r²SCAN and HSE06 gives rutile-type PdF2 (P42/mnm) a static εr of 6.
r2SCAN meta-GGA predicts that Ga2AlCrS6 (C2/c) has a first moment of the normalized gallium partial phonon density of states of 182 1/cm, a first moment of the normalized aluminum partial phonon density of states of 272 1/cm, a first moment of the normalized chromium partial phonon density of states of 232 1/cm and a first moment of the normalized sulfur partial phonon density of states of 266 1/cm.
r²SCAN and r²SCAN+rVV10 gives CsICl2 (R-3m) an ε∞ of 3.36, an ε_ionic of 3.60, an index of refraction (n) of 1.83, an optical anisotropy Δn of 0.474, a reflectivity below the band gap of 0.087 and an electronic part of the polarisability (αel) of 14.4 Å³ per formula unit. Experimentally, it has a refractive index of 2.15 (at 589 nm, along c).
r²SCAN+U+rVV10 predicts that NiO2 (P63mc) (600 K) has a lattice thermal conductivity (κl) along [100] of 170 W/(m K), a lattice thermal conductivity along [010] of 170 W/(m K) and a κ_lat (c axis) of 1.7 W/(m K).
r2SCAN meta-GGA gives ThGeSe (I4/mmm) a smallest germanium–germanium separation d_min of 2.87 Å and a first-neighbor distance r(Th–Se) of 3.04 Å.
r²SCAN+U gives BaVSi2O7 (Cmcm) (at 300 K) a κph of 6.4 W/(m K), a κ_lat without phonon-isotope scattering of 6.4 W/(m K), a phonon thermal conductivity κph in grains of size 100 nm of 4.4 W/(m K), a phononic thermal diffusivity of 3.0 mm²/s, a CV/V of 2.13 MJ/(m³ K) and a specific-heat-weighted anharmonic phonon linewidth in percent of frequency of 1.6.
r2SCAN meta-GGA predicts that Bi6ZnO8(SO4)2 (C2) (remark: signs depend on the cell's orientation) has a d14 of 4.3 pC/N, a d16 of 6.8 pC/N, a d21 of -0.1 pC/N, a d22 of 12.5 pC/N, a d23 of 3.5 pC/N and a d25 of 1.7 pC/N.
r²SCAN + SOC gives valence-band holes in BaSrTiSe4 (P21/m) a Seebeck coefficient S at T = 600 K and doping concentration 1e+18 cm⁻³ of 694 μV K⁻¹, a Seebeck coefficient S at T = 600 K and doping concentration 1e+19 cm⁻³ of 496 μV K⁻¹, a Seebeck coefficient S at T = 600 K and doping concentration 1e+20 cm⁻³ of 298 μV K⁻¹ and a Seebeck coefficient S at T = 600 K and doping concentration 1e+21 cm⁻³ of 105 μV K⁻¹.
r²SCAN+U gives perovskite YFeO3 (600 K) a median MFP of heat-carrying phonons of 17 nm, a v_median of heat-carrying phonons of 3.5 km/s and a median heat-carrier lifetime of 4.2 ps.
HSE06 + SOC gives valence-band holes in SrMgP2O7 (P21/c) (remark: The holes are so heavy that they may hop rather than move in bands, which the calculation assumes) a Seebeck coefficient S at T = 600 K and doping concentration 1e+18 cm⁻³ of 809 μV K⁻¹, a Seebeck coefficient S at T = 600 K and doping concentration 1e+19 cm⁻³ of 610 μV K⁻¹, a Seebeck coefficient S at T = 600 K and doping concentration 1e+20 cm⁻³ of 412 μV K⁻¹ and a Seebeck coefficient S at T = 600 K and doping concentration 1e+21 cm⁻³ of 211 μV K⁻¹.
r2SCAN meta-GGA gives LiPdAlF6 (P-31c) a formation energy per atom of -2.9 eV atom⁻¹.
r²SCAN+rVV10 gives MoO(P2O7) (C2/m) (300 K) a frequency at 50% cumulative lattice thermal conductivity for 100 nm grains of 91 1/cm and a frequency at 90% cumulative lattice thermal conductivity for 100 nm grains of 414 1/cm.